First-principles data

[DFT-r2SCAN] KHfO(AsO4) (space group C2/c): atomic volume = 14.4 Å3/atom
[DFT-HSE06] CsTlTcCl₆ (space group P-31c, No. 163): calculated smallest valence-to-conduction band separation at the same k-point = 2.97 eV
[DFT-r2SCAN] Hf4CN (space group Imma): N(E_F) = 0.61 per eV per atom
[r2SCAN+U] CrRuO₄ (space group I4₁md, No. 109): position of the reflectivity dip = 470 nm, dip reflectance = 22 %
[DFT-r2SCAN] lanthanum metaphosphate (space group Cc, No. 9): electron effective mass m_n* (density of states) = 43 m0, effective conduction band density of states (300 K) = 7.1e+21 per cm³, energy separation between the two lowest conduction bands = 0.00 eV, hole effective mass = 11 m0, hole DOS effective mass = 12 m0, effective density of states in the valence band at 300 K = 1e+21 per cm³
[DFT-r2SCAN] Hf₂NbRu₃ (space group P4/mmm, No. 123): reflectivity (450 nm) = 51 %, reflectivity (550 nm) = 52 %, reflectivity (633 nm) = 51 %, reflectivity (650 nm) = 50 %
[DFT-r2SCAN] Pd₅Ga₂Ge (space group Pbam, No. 55): unscreened free-carrier plasma energy ħω_p = 4.37 eV, lowest unscreened intraband plasma energy over electric-field directions = 3.77 eV, lowest plasmon energy = 17.52 eV, plasmonic quality factor −ε_1/ε_2 at 633 nm = 0.20, solar absorptance α_s (opaque) = 38 %, luminous transmittance of a 10 nm thick film = 30 %
[r2SCAN+U] Cu₂MgMn₄(PO₄)₆ (space group P1, No. 1): elastic constant C11 = 135 GPa, elastic constant C12 = 80.9 GPa, elastic constant C13 = 58.2 GPa, elastic constant C22 = 177 GPa, elastic constant C23 = 73.4 GPa, elastic constant C33 = 121 GPa
[r2SCAN+rVV10] La3YSb2 (space group Ibam): mean Bader charge on lanthanum atoms = 1.06 e, mean Bader charge on yttrium atoms = 0.60 e, mean Bader charge on antimony atoms = -1.89 e
[DFT-r2SCAN] LaY(PO4)2 (space group P-3m1): mean Bader charge on lanthanum atoms = 2.31 e, mean Bader charge on yttrium atoms = 2.37 e, mean Bader charge on phosphorus atoms = 3.89 e, mean Bader charge on oxygen atoms = -1.56 e
[DFT-r2SCAN] LaYRuCu (space group F-43m, No. 216): E_form = -0.20 eV/atom
[DFT-r2SCAN] Mn₂Rh₃Ga (space group Cmmm, No. 65): Mn-3d N(E_F) per eV per Mn atom = 0.24, Rh-4d N(E_F) per eV per Rh atom = 0.45, Ga-4s N(E_F) per eV per Ga atom = 0.022, Ga-4p N(E_F) per eV per Ga atom = 0.14
[r2SCAN+rVV10] CaY₅Te₆ (space group C2/m, No. 12): unscreened plasma frequency = 3.99 eV, Fermi-surface rms average of v_F = 6.12 ×10⁵ m/s, ρ_0λ product = 20.2 ×10⁻¹⁶ Ω m², lowest free-carrier plasma energy = 3.53 eV, maximum Drude plasma frequency = 4.38 eV, electrical resistivity times electron mean free path (ρ·λ) for transport along the best axis = 17.2 ×10⁻¹⁶ Ω m²
[r2SCAN+rVV10] Y2Sb2O (space group C2/m), 121Sb Mössbauer spectrum: average Mössbauer isomer shift (IS) referenced to InSb = -0.04 mm/s
[r2SCAN+rVV10] C14H32Gd2O28 (space group P-1), 155Gd Mössbauer spectrum: gadolinium isomer shift δ_IS (rel. to source in SmPd₃ matrix) = 0.58 mm/s, eQV_zz(Gd) = -3.72 mm/s, electric field gradient (EFG) V_zz at gadolinium nuclei = -8.44 ×10²¹ V/m², gadolinium electric field gradient (EFG) asymmetry parameter = 0.39
[DFT-r2SCAN] Ge(TeO₃)₂ (space group P2₁/c, No. 14): electron effective mass in a direction tilted 2 degrees from the c axis = 0.78 m0, conduction-band effective mass 2° off the bc-plane normal = 2.8 m0, conduction-band effective mass along b = 6.1 m0
[DFT-r2SCAN] CaLaNiPd (space group Amm2, No. 38): nearest-neighbour bond length d(Ni–Pd) = 2.66 Å, nearest-neighbour bond length d(La–Ni) = 2.98 Å, nearest-neighbour bond length d(Ca–Pd) = 3.00 Å
[DFT-r2SCAN] Hg₃(AsO₄)Br (space group P2₁3, No. 198): nearest-neighbour bond length d(As–O) = 1.68 Å, nearest-neighbour bond length d(Hg–O) = 2.24 Å, nearest-neighbour bond length d(Hg–Br) = 2.97 Å
[DFT-r2SCAN] YbIrF7 (space group P21): conduction-band effective mass along b = 27 m0
[r2SCAN+rVV10] Rb4Pu3HfSe8 (space group R-3m): Pu-6d N(E_F) per eV per Pu atom = 0.25, Pu-5f N(E_F) per eV per Pu atom = 2.20, Hf-5d N(E_F) per eV per Hf atom = 0.45, Se-4p N(E_F) per eV per Se atom = 0.031
[DFT-r2SCAN] Nb₆IrSn (space group Pm-3, No. 200): perceptual lightness L* = 84, a* coordinate in CIELAB color space = -1, yellowness (b*) = 2, chroma C* = 2
[DFT-r2SCAN] Mg₃Al₁₃ (space group Amm2, No. 38): E_form = 0.02 eV/atom
[DFT-r2SCAN] Na₃Eu₂(BO₃)₃ (space group Amm2, No. 38): calculated smallest valence-to-conduction band separation at the same k-point = 0.44 eV
[DFT-r2SCAN] SrZnBiF (space group P4/nmm, No. 129): nearest-neighbour bond length d(Sr–F) = 2.53 Å, nearest-neighbour bond length d(Zn–Bi) = 2.80 Å
[DFT-r2SCAN] La₂Mg₄PdAu (space group Amm2, No. 38): gold 5d occupation number per atom = 9.7, Au 5d-band center vs. E_F (occupied states) = -5.29 eV
[r2SCAN+U] CdMn₂(P₂O₇)₂ (space group P-1, No. 2): cadmium 4d occupation number per atom = 10, barycentre of the filled part of the Cd 4d band referenced to the valence band edge E_v = -6.63 eV, manganese 3d occupation number per atom = 4.8, barycentre of the filled part of the Mn 3d band referenced to the valence band edge E_v = -3.49 eV, phosphorus 3p occupation number per atom = 1.1, barycentre of the filled part of the P 3p band referenced to the valence band edge E_v = -5.88 eV
[DFT-r2SCAN] AgNbS₂ (space group P6₃/mmc, No. 194): ε_2 at 0.5 eV excluding the intraband (Drude) term = 0.01, ε_2 at 0.75 eV excluding the intraband (Drude) term = 3.0, ε_2 at 1 eV excluding the intraband (Drude) term = 11, ε_2 at 1.25 eV excluding the intraband (Drude) term = 10, ε_2 at 1.5 eV excluding the intraband (Drude) term = 11, ε_2 at 2 eV excluding the intraband (Drude) term = 13
[DFT-r2SCAN] Hf₂Ta₂Al₃ (space group P6/mmm, No. 191): mean Bader charge on hafnium atoms = 1.02 e, mean Bader charge on tantalum atoms = -0.30 e, mean Bader charge on aluminum atoms = -0.48 e
[DFT-r2SCAN] CuMgO₂ (space group I4₁/amd, No. 141): hole effective mass in the ab plane = 1.7 m0, hole effective mass along [001] = 47 m0
[r2SCAN+U] MnGeF6 (space group P21/c): bulk elastic modulus = 25 GPa
[DFT-r2SCAN] CePt₂Sn (space group P6₃/mmc, No. 194): atomic volume = 21.2 Å3/atom
[DFT-r2SCAN] Sc2CrFe5B2 (space group P4212): boron 2p occupation number per atom = 2.9, B 2p-band center vs. E_F (occupied states) = -3.59 eV